Computed values

Crystal & Symmetry & System & Functional & Remark & Result \\
\hline
Pb2CSn & Ama2 & +1.5% biaxial strain in the (001) plane & WC & - & mean density of states in a window of roughly ±0.2 eV centred on E$_{F}$ 0.335 states/eV per atom \\
PdNi5 & P-62m & - & DFT-PBEsol & - & mean density of states in a window of roughly ±0.2 eV centred on E$_{F}$ 1.963 states/eV per atom; spin polarization ratio near the Fermi energy -84.11 %; polycrystalline shear modulus in the Voigt-Reuss-Hill approximation 74.70 GPa; Hill-averaged Young's modulus 201.3 GPa; C11 334.2 GPa; C12 171.4 GPa \\
MoIr2Co & Cmcm & -0.75% biaxial strain in the (001) plane & DFT (LDA) & - & mean density of states in a window of roughly ±0.2 eV centred on E$_{F}$ 0.866 states/eV per atom \\
ZrHg$_{2}$Sb & I$\bar{4}$m2, tetragonal & - & DFT-r2SCAN & - & mean density of states in a window of roughly ±0.2 eV centred on E$_{F}$ 0.501 states/eV per atom; average Fermi velocity 4.602 10⁵ m/s; polycrystalline shear modulus in the Voigt-Reuss-Hill approximation 26.73 GPa; Hill-averaged Young's modulus 73.04 GPa; C11 120.2 GPa; C12 87.37 GPa \\
Ca$_{2}$Ni$_{3}$CuSiGe & P3m1, trigonal & - & r2SCAN+rVV10 & - & mean density of states in a window of roughly ±0.2 eV centred on E$_{F}$ 0.486 states/eV per atom \\
molybdenum diphosphide (MoP$_{2}$) & Cmc2$_{1}$, orthorhombic & 6 GPa & DFT-r2SCAN & - & mean density of states in a window of roughly ±0.2 eV centred on E$_{F}$ 0.153 states/eV per atom \\
Au2CuTiTe4 & I-42m & - & vdW-DF2 & - & mean density of states in a window of roughly ±0.2 eV centred on E$_{F}$ 0.711 states/eV per atom \\
FeCo$_{3}$Ni$_{3}$ & R3m, rhombohedral & - & DFT-r2SCAN & - & mean density of states in a window of roughly ±0.2 eV centred on E$_{F}$ 0.988 states/eV per atom; spin polarization ratio near the Fermi energy -73.69 %; largest atomic spin magnetic moment 2.744 Bohr magnetons \\
Nb5Mo4 & P-3m1 & - & WC & - & mean density of states in a window of roughly ±0.2 eV centred on E$_{F}$ 0.610 states/eV per atom \\
TaV$_{7}$ & I4/mmm, tetragonal & shear strain of +1.5% between the [001] and [100] directions & DFT-r2SCAN & - & mean density of states in a window of roughly ±0.2 eV centred on E$_{F}$ 1.680 states/eV per atom; strain energy per atom 0.098 meV/atom; shear stress σ$_{s}$ 0.188 GPa \\
D022 InPd$_{3}$ & - & - & AM05 & - & mean density of states in a window of roughly ±0.2 eV centred on E$_{F}$ 0.436 states/eV per atom; average Fermi velocity 6.034 10⁵ m/s \\
RuPd3Ge4 & Pm & - & DFT-r2SCAN & - & mean density of states in a window of roughly ±0.2 eV centred on E$_{F}$ 0.339 states/eV per atom \\
HfSn$_{2}$Se$_{6}$ & C2/m, monoclinic & - & rev-vdW-DF2 & doubtful & mean density of states in a window of roughly ±0.2 eV centred on E$_{F}$ 0.158 states/eV per atom \\
FePt$_{2}$Pd$_{6}$ & C2/m, monoclinic & - & DFT (LDA) & - & mean density of states in a window of roughly ±0.2 eV centred on E$_{F}$ 1.141 states/eV per atom; spin polarization ratio near the Fermi energy -5.36 %; largest atomic spin magnetic moment 3.203 Bohr magnetons \\
La$_{2}$Au$_{3}$Al$_{4}$Ge & P$\bar{4}$m2, tetragonal & ε_[100] = -2%, uniaxial & DFT-r2SCAN & - & mean density of states in a window of roughly ±0.2 eV centred on E$_{F}$ 0.357 states/eV per atom; strain energy per atom 2.532 meV/atom; σ (uniaxial, tension positive) -2.130 GPa \\
RbNaAuBr$_{4}$ & Pmmm, orthorhombic & - & DFT-r2SCAN & - & mean density of states in a window of roughly ±0.2 eV centred on E$_{F}$ 0.304 states/eV per atom \\
RuCrAs2 & Pmc21 & - & DFT-r2SCAN & - & mean density of states in a window of roughly ±0.2 eV centred on E$_{F}$ 0.410 states/eV per atom; spin polarization ratio near the Fermi energy -34.87 %; largest atomic spin magnetic moment 3.034 Bohr magnetons \\
TiRhCu$_{2}$Ni$_{2}$ & Imm2, orthorhombic & - & DFT-PBEsol & - & mean density of states in a window of roughly ±0.2 eV centred on E$_{F}$ 0.814 states/eV per atom; polycrystalline shear modulus in the Voigt-Reuss-Hill approximation 91.76 GPa; Hill-averaged Young's modulus 240.2 GPa; Poisson's ratio ν$_{H}$ in the Hill approximation 0.309; isotropic aggregate V$_{P}$ 6.030 km/s; transverse acoustic velocity v$_{T}$ in polycrystalline form 3.171 km/s \\
NbRu3 & I4/mmm & -3.6% uniaxial strain along [001] & DFT-r2SCAN & - & mean density of states in a window of roughly ±0.2 eV centred on E$_{F}$ 1.050 states/eV per atom; average Fermi velocity 4.516 10⁵ m/s; strain energy per atom 15.43 meV/atom; σ (uniaxial, tension positive) -8.647 GPa \\
Sr$_{2}$MgNbO$_{6}$ & C2/m, monoclinic & - & DFT-HSE06 & - & mean density of states in a window of roughly ±0.2 eV centred on E$_{F}$ 0.368 states/eV per atom \\
Co$_{2}$Ga$_{3}$ & P$\bar{3}$m1, trigonal & ε_[0001] = -1%, uniaxial & rev-vdW-DF2 & - & mean density of states in a window of roughly ±0.2 eV centred on E$_{F}$ 0.827 states/eV per atom \\
Ca2PdAu3In2 & P3m1 & at 4 GPa & rMGGAC & doubtful: the run may have ended in a false, metastable or unconverged electronic or spin state & mean density of states in a window of roughly ±0.2 eV centred on E$_{F}$ 0.461 states/eV per atom \\
Co$_{2}$Fe$_{2}$Ni$_{3}$ & Cm, monoclinic & - & HISS & - & mean density of states in a window of roughly ±0.2 eV centred on E$_{F}$ 0.189 states/eV per atom; spin polarization ratio near the Fermi energy -0.64 %; largest atomic spin magnetic moment 3.271 Bohr magnetons \\
Ti$_{4}$NiAu$_{3}$ & P4/mmm, tetragonal & - & WC & - & mean density of states in a window of roughly ±0.2 eV centred on E$_{F}$ 1.311 states/eV per atom \\
FeCo$_{2}$Pt$_{5}$ & Cmmm, orthorhombic & - & DFT-HSE06 & - & mean density of states in a window of roughly ±0.2 eV centred on E$_{F}$ 0.330 states/eV per atom; spin polarization ratio near the Fermi energy -16.31 %; largest atomic spin magnetic moment 3.652 Bohr magnetons \\
La$_{4}$RhAg$_{2}$In & R$\bar{3}$m, rhombohedral & under biaxial strain of +3% in the (0001) plane, other dimensions fixed & DFT-r2SCAN & - & mean density of states in a window of roughly ±0.2 eV centred on E$_{F}$ 0.734 states/eV per atom; strain energy per atom 17.81 meV/atom; mean in-plane stress (negative in compression) 3.320 GPa \\
MnFeCoNi & I$\bar{4}$m2, tetragonal & 3 GPa & DFT-PBEsol & - & mean density of states in a window of roughly ±0.2 eV centred on E$_{F}$ 1.153 states/eV per atom; average Fermi velocity 2.536 10⁵ m/s; spin polarization ratio near the Fermi energy 37.05 %; largest atomic spin magnetic moment 1.847 Bohr magnetons; magnetocrystalline anisotropy energy (positive for an easy axis) 0.026 meV/atom; K$_{u}$ 0.413 MJ/m³ \\
GaBiSe2Te & P3m1 & +1.6% biaxial strain in the (0001) plane, other dimensions held & DFT-r2SCAN & - & mean density of states in a window of roughly ±0.2 eV centred on E$_{F}$ 0.047 states/eV per atom \\
Sc$_{3}$CuZn$_{2}$CdSi$_{2}$ & Amm2, orthorhombic & - & DFT-r2SCAN & - & mean density of states in a window of roughly ±0.2 eV centred on E$_{F}$ 0.270 states/eV per atom \\
MnCuNi$_{2}$Al$_{4}$ & P4/mmm, tetragonal & - & DFT-PBEsol & - & mean density of states in a window of roughly ±0.2 eV centred on E$_{F}$ 0.417 states/eV per atom; spin polarization ratio near the Fermi energy -5.22 %; polycrystalline shear modulus in the Voigt-Reuss-Hill approximation 72.52 GPa; Hill-averaged Young's modulus 186.8 GPa; C11 271.5 GPa; C12 53.23 GPa \\
ZnSbAs & P3m1, trigonal & ε$_{biax}$ = -4.5% in the (0001) plane & DFT-r2SCAN & - & mean density of states in a window of roughly ±0.2 eV centred on E$_{F}$ 0.322 states/eV per atom; average Fermi velocity 10.59 10⁵ m/s; strain energy per atom 33.01 meV/atom; mean in-plane stress (negative in compression) -5.584 GPa \\
Ta2TiSiC4 & P3m1 & -2% biaxial strain in the (10-10) plane & N12 & - & mean density of states in a window of roughly ±0.2 eV centred on E$_{F}$ 0.416 states/eV per atom; strain energy per atom 8.990 meV/atom; mean in-plane stress (negative in compression) -5.849 GPa \\